Formula  Space group  Case  Method  Remark  Result
Rh2ZnSn4  R-3m  (10-11) surface, 3.7 Å film  r²SCAN+D3(BJ)-ATM  -  work function 4.34 eV
monoclinic digallium trisulfide  #9  -  DFT-r2SCAN  -  mean distance from Ga to its 4 nearest neighbours 2.293 Å
CoMoSi  #216  (110) surface, 9.7 Å slab  DFT (LDA)  doubtful  work function 4.69 eV
GaNbO4 (gallium orthoniobate)  #13  -  DFT-r2SCAN  doubtful  hole mass (harmonic mean over directions) 2.130 m_e
Br6NaRbTe  #149  -  DFT-PBEsol  without LO-TO splitting  highest zone-center phonon 202 cm-1
SrPdAg4  F-43m  neutral O interstitial, 24-atom cell  DFT-r2SCAN  -  largest shift of a host atom 0.570 Å
CrMo  #65  (010) surface, 8.5 Å slab  DFT-PBEsol  -  surface energy 3.07 J/m2
AuCa2Pd  #11  (010) surface, 6.7 Å slab  WC  doubtful: it includes the strain energy of another functional's geometry  surface energy 1.04 J/m2
IrPd3Pt4  #139  -  DFT-HSE06  -  calculated band gap 0.00 eV
NiPbSn2Sr  #44  -  PET-OMat-S (machine-learned potential)  -  formation energy -0.36 eV/atom
AgAuCu2In8  #139  -  SevenNet-l3i5 (machine-learned potential)  -  transverse speed of sound in a polycrystal 1.166 km/s; elastic Debye temperature 137.0 K
NaCl-type stannous selenide  -  -  DFT-r2SCAN  -  calculated gap between filled and empty levels 0.026 eV
MoSiTi  #62  (001) surface, 8.0 Å slab  HISS  -  density of states within about 0.2 eV of the Fermi level 0.369 states/eV per atom
Mg2Hg3Zn2SbTe6  P1  far pair  optB88-vdW  doubtful: it includes the strain energy of another functional's geometry  interaction energy of the pair (negative for attraction) 0.292 eV
Ge4Si3Sn5  #156  -  vdW-DF2  -  calculated gap between filled and empty levels 0.000 eV
Ga4Mg2Zn3  #69  (110) surface, 6.6 Å slab  DFT-r2SCAN  -  mean distance to the nearest neighbour 2.656 Å; shortest distance between two atoms 2.437 Å
Ti5O2  C2/c  (001) surface, 13.4 Å film  DFT-r2SCAN  -  density of states within about 0.2 eV of the Fermi level 0.676 states/eV per atom
PdNi2Si3  P4mm  Sb substituting for Si (site 1 of 6), 1 in 24  DFT-HSE06  doubtful: it includes the strain energy of another functional's geometry  substitution energy 1.92 eV
AsRhTi  #216  -  SCAN+rVV10  doubtful: it includes the strain energy of another functional's geometry  formation energy -1.07 eV/atom
WRh2  I41/amd  -  DFT-PBEsol  -  density of states within about 0.4 eV of the Fermi level 0.781 states/eV per atom
Ca2Mg4Zn  -  (0001) surface slab, ~15 Å thick, indexed on the ordered crystal's axes  DFT-r2SCAN  -  density of states within about 0.2 eV of the Fermi level 0.673 states/eV per atom
Sr4CuNi3Ge2Si2  Fmm2  -  DFT (LDA)  doubtful: it includes the strain energy of another functional's geometry  energy of mixing from Sr2Ni2GeSi and Sr2Cu2GeSi in the P4mm structure 13.59 meV/atom
Nb3TiC2Ge2  P3m1  (11-20) surface, 7.9 Å film  DFT-r2SCAN  -  mean distance to the nearest neighbour 2.240 Å; distance between the film's outermost nuclei 6.664 Å; shortest distance between two atoms 2.050 Å
BiCaRh  #62  (110) surface, 7.9 Å slab  DFT-PBEsol  -  work function 3.56 eV